Computed values

Calculations on the (012) surface plane of Rh4FeSi2 (No. 62) with r2SCAN meta-GGA yield a γ_surf of 2.26 J/m2.
Calculations on the (011) surface of CeSb2 (Cmce) with r²SCAN+rVV10 yield a γ_surf of 0.85 J/m2.
With r²SCAN+rVV10, we obtain for the (110) surface plane of Al2SbP (No. 115) a γ_surf of 1.04 J/m2.
Calculations on the (111) surface plane of Zn3Y2 (No. 63) with r2SCAN meta-GGA (remark: perhaps lowered by a distortion) yield a γ_surf of 1.12 J/m2.
Calculations on the (100) surface plane of TiBi2O5 (No. 36) with DFT (PBEsol) yield a γ_surf of 0.72 J/m2.
With r²SCAN+rVV10, we obtain for the (101) surface plane of AgGe2Te3 (No. 71) a γ_surf of 0.46 J/m2.
Calculations on the (0001) surface plane of Sn6Fe6Zr (No. 191) with r2SCAN meta-GGA yield a γ_surf of 0.99 J/m2.
Calculations on the (221) surface of L12 Cu3Al (Pm-3m) with r2SCAN meta-GGA yield a γ_surf of 1.67 J/m2.
Calculations on the (12-33) surface plane of Ga2Ni4Ti3 (No. 164) (spin polarisation off) with r2SCAN meta-GGA yield a γ_surf of 2.13 J/m2.
With r²SCAN+rVV10, we obtain for the (123) surface plane of SnCdCuAgSe4 (No. 82) a γ_surf of 0.55 J/m2.
Calculations on the (100) surface plane of A15 AuTi3 with r2SCAN meta-GGA yield a γ_surf of 2.20 J/m2.
Calculations on the (110) surface plane of Ga4GeAs2S (No. 121) with r²SCAN+rVV10 yield a γ_surf of 0.83 J/m2.
Calculations on the (010) surface of Li2MnSiO4 (Pmn21) with r²SCAN+U yield a γ_surf of 0.57 J/m2.
With r2SCAN meta-GGA, we obtain for the (10-13) surface plane of ZnCaSi (No. 194) a γ_surf of 1.08 J/m2.
Calculations on the (20-3) surface plane of AlB15As8P8 (No. 5) with r2SCAN meta-GGA yield a γ_surf of 1.58 J/m2.
With r2SCAN meta-GGA, we obtain for the (101) surface plane of MnHg3Ag8Ge4O16 (No. 44) a γ_surf of 0.51 J/m2.